Si2N2O [Cmc21], vacancy of O next to a vacancy of Si, charge -3, spin 1/2, about C1 symmetry, nucleus: O with 2 Si at 1.63 Å, 4.28 Å from the atom with the most spin by r²SCAN on HSE06 geometries (remark: in a test radical the isotropic part was over 25% off the all-electron value) -> Fermi contact hyperfine coupling a_iso of ¹⁷O -4.54 MHz, anisotropic part b of the ¹⁷O hyperfine interaction (A∥ = a_iso + 2b) -0.79 MHz
monoclinic HfO2 [P21/c, monoclinic], tin–vacancy defect pair (Sn_Hf–V_O), charge +1, spin 1/2, on the O site with 3 Hf at a mean 2.08 Å, about C1 symmetry, nucleus: O with 2 Hf at 2.04 to 2.12 Å and 1 Sn at 2.07 Å, 2.07 Å from the atom with the most spin by DD-PBE0 on HSE06 geometries (remark: this charge is never the stable one) -> Fermi contact hyperfine coupling a_iso of ¹⁷O -65.9 MHz, anisotropic part b of the ¹⁷O hyperfine interaction (A∥ = a_iso + 2b) -13.7 MHz, ¹⁷O NQCC -3.63 MHz, net spin within the atom's Voronoi cell 0.092 electrons
HfZrO4 [Pc, monoclinic], hafnium-site gallium (Ga_Hf), polar orthorhombic phase, Hf and Zr in alternate (001) planes, charge -2, spin 1/2, about C1 symmetry, nucleus: O with 2 Zr at 2.11 to 2.17 Å, 1 Hf at 2.18 Å and 1 Ga at 2.28 Å, 2.28 Å from the atom with the most spin by DD-PBE0 on HSE06 geometries (remark: this charge is never the stable one) -> Fermi contact hyperfine coupling a_iso of ¹⁷O -82.9 MHz, anisotropic part b of the ¹⁷O hyperfine interaction (A∥ = a_iso + 2b) -5.75 MHz, ¹⁷O NQCC 0.74 MHz, net spin within the atom's Voronoi cell 0.058 electrons
alpha-Al2O3 [R-3c], N on O's site, charge +2, spin 1/2, about C1 symmetry, nucleus: O with 1 N at 1.44 Å and 3 Al at 1.86 to 2.15 Å, 1.44 Å from the atom with the most spin by r²SCAN on HSE06 geometries (remark: in a test radical the isotropic part was over 25% off the all-electron value) -> Fermi contact hyperfine coupling a_iso of ¹⁷O -12.9 MHz, anisotropic part b of the ¹⁷O hyperfine interaction (A∥ = a_iso + 2b) -12.8 MHz